Simulation summary

Within DFT (r2SCAN), antisite Ga on the As sublattice complexed with a substitutional Si impurity at the As site (Ga_As–Si_As) in cubic GaAs (lowest-energy structure taken separately for each charge) (remark: the spin is unsure) is found to have a transition level ε(0/-1) measured from the VBM of 0.20 eV, a pressure coefficient of the energy separation from the VBM up to the (0/-1) level of 1 meV/GPa and a pressure derivative of the (0/-1) level depth below the conduction-band minimum of 110 meV/GPa.
The reaction H2 → H* + H* (dissociative adsorption) on uncovered MgO(100) surface (slab model with a 1.41 nm² lateral cell) was studied in ωB97M-V//r2SCAN+rVV10 (remark: not checked against measurements), where its binding energy before reaction (negative if bound) equals -0.09 eV.
An ordered monolayer of the alcohol C18H38O (R-OH → RO* + ½ H2, R = octadecyl) on bare Al(111) substrate (3.63 × 10¹⁴ molecules/cm², 1 per cell) was studied in rev-vdW-DF2 (remark: not checked against measurements; a thicker slab binds a little more weakly), where its energy of reaction per attached molecule starting from the unfunctionalised substrate and the gas (negative if downhill) equals -2.62 eV and its SAM formation energy per area vs the unfunctionalized surface and gas-phase precursor (favorable when negative) equals -9.5 eV/nm².
Within r2SCAN+rVV10, the reaction In-O + NH3 → In-NH2 + H-O of one molecule with one In-O bond in a-In2O3 (for a single typical 2.16 Å bond, target In 6-fold coordinated by O, leaving O 4-fold by In at 100°, 110° and 127° to the bond) (remark: this method missed its lab check on reaction energies; a learned potential made the glass; other bonds change too; the search is unsure in glasses with a metal) is found to have a reaction energy relative to the gas-phase molecule and the pristine glass (negative = exothermic) of 1.91 eV.
Within rev-vdW-DF2//r2SCAN+rVV10, the reaction AsHC(CH3)3* → AsH* + H* + CH2C(CH3)2(g) (β-hydride elimination; the group's β H atom goes to a surface Ge atom that is two bonds from its site) at the two atoms of one dimer (Ge-AsHC(CH3)3 and Ge-H) on Ge(001)-(2×1), bare except at the reaction site (slab model with a 2.56 nm² lateral cell) (remark: not checked against measurements) is found to have a reaction energy to the separated products of 1.18 eV, a ΔE(ads. products), pre-desorption reaction energy of 0.81 eV and a desorption energy E_des (gaseous product) of 0.37 eV.
Within r2SCAN on HSE06 geometries, Zn on Al's site next to interstitial H in alpha-Al2O3 in R-3c (charge +1, spin 1/2, about C1 symmetry, nucleus: Zn with 4 O at 1.83 to 2.23 Å and 1 H at 2.03 Å, part of the defect, 2.59 Å from the atom with the most spin) (remark: the isotropic part lacks core polarization) is found to have an a_iso(⁶⁷Zn) of -9.85 MHz and a ⁶⁷Zn anisotropic hyperfine constant b (A∥ = a + 2b) of 2.14 MHz.
Within rev-vdW-DF2, the reaction CCHCHCHC* → CCHCHCC* + H* on Al/Co-terminated CoAl(110) precovered with 13.2 Al per nm² (0.91 nm² cell) (remark: the surface itself rearranges) is found to have a C-H separation at the saddle point for the dissociating bond of 1.55 angstrom, a magnitude of the imaginary frequency at the transition state in the rigid-slab approximation of 774 1/cm, a net charge on the adsorbate at the saddle point (Bader partitioning) of -3.86 e and a ZPE correction to the forward barrier of -0.20 eV.
A substitutional Mn impurity at the Ga site complexed with a N vacancy defect (Mn_Ga–v_N) in wurtzite GaN in P63mc, No. 186 (charge state +1, S = 2, approximately Cs symmetry) was studied in PBEsol on HSE06 geometries, where its summed spin population Σρ(Ga) equals 0.22 electrons, its summed spin population Σρ(Mn) equals 3.54 electrons and its summed spin population Σρ(N) equals 0.24 electrons.
gas-phase ligand exchange between TaI5 and TiCl4 to form TaClI4 and TiCl3I was studied in CCSD(T)//ωB97X-D3(BJ) (remark: not checked against measurements), where its ΔH_rxn at 298 K equals -4.8 kJ mol⁻¹.
Within RPBE, a single W adatom on Cu(100) with W in a quarter of its top layer (remark: not checked against measurements; the adatom is metastable, as it's lower once it enters or rearranges the surface; it may sink or react before it hops; the adatom is partly embedded, or the surface buckles under it; the added element's arrangement is assumed) is found to have an activation barrier for atomic exchange between the adatom and the surface layer of 0.220 eV.
S-substituted polar orthorhombic HfO2 (Pca2_1) with S on 1.56% of the anion sites (no applied stress, Hf32O63S model cell, single-domain crystal, axis convention: 1 the longest axis, 3 parallel to P on the fluorite-referenced branch) was studied in DFT (LDA) (remark: not checked against measurements), where its d33 equals -2.9 pm/V, its d31 equals -1.3 pm/V, its d32 equals -1.8 pm/V, its d15 equals -1.6 pm/V, its d24 equals 7.8 pm/V and its effective piezoelectric coefficient d33,f of a clamped film along c equals -3.99 pm/V.
Within PBEsol on HSE06 geometries, a substitutional Rh impurity at the Hf site (Rh_Hf) in baddeleyite-type HfO2 (charge 0, spin 1/2, about C1 symmetry, nucleus: O with 1 Rh at 2.09 Å and 3 Hf at 2.17 to 2.27 Å, 2.09 Å from the atom with the most spin) is found to have an isotropic hyperfine parameter a for ¹⁷O of -11.0 MHz, a ¹⁷O anisotropic hfi parameter (A∥ − a)/2 of -7.77 MHz, an e²qQ/h for ¹⁷O of -3.98 MHz and a site spin magnetisation (Voronoi-cell integration) of 0.048 electrons.
Within hybrid DFT (HSE06), a C dangling bond (backed by three Si, a C adatom over a second-layer C) near the interface of SiO2 on the polar faces of 4H-SiC (model 2) (0.5 Å into the amorphous SiO2 from interface 1, the Si face, (0001), of 4H-SiC against SiO2, total charge 0, reaction: C• + H2 → C-H + H) (remark: one path at one site in one model; the released atom ends up bonded, not free; this method missed its lab check) is found to have an Ea,fwd of 0.21 eV, an activation energy of the reverse reaction of 2.95 eV and an energy of reaction (final minus initial state) of -2.74 eV.
the reaction of HF2⁻ with SiF3-C2H5 in water that breaks the Si-C bond (cluster model of an as-made or post-plasma low-k film) (plus 3 explicit H2O, etchant conc. 1 M, proceeding associatively) was studied in LC-ωPBE-D3(BJ)/SMD//B3LYP-D4 (remark: this method missed its lab check; the change with temperature is unreliable), where its decadic logarithm of the Eyring–Polanyi rate per bond in s⁻¹ at 80 °C with etchant at 1 mol dm⁻³ equals -6.7.
a short-circuited Pd(001)/PbZr0.5Ti0.5O3(001)/Pd(001) capacitor with a tetragonal P4mm film (17 metal-cation planes, (Zr,Ti)O2-ended, ordered alloy, fcc Pd coherently strained to the film, abrupt and single-domain) was studied in r2SCAN+rVV10 (remark: the same calculation in HSE06 missed its lab check; sensitive to spin), where its φBn at the interface where P points from the electrode into the film equals 1.73 eV, its φBn at the interface where P points from the film into the electrode equals 0.55 eV, its Schottky barrier for holes ΦBp (P away from the contact) equals 1.09 eV and its Φp (P pointing toward the interface) equals 2.27 eV.
Within optB88-vdW//rev-vdW-DF2, the reaction HfCpCl3* + SiH3* → HfCpCl2* + SiH3Cl* on Si-terminated HfSi(210) (axes b < c < a) (remark: the same calculation in rev-vdW-DF2 missed its lab check) is found to have an activation barrier with respect to the separately adsorbed reactants of 0.84 eV.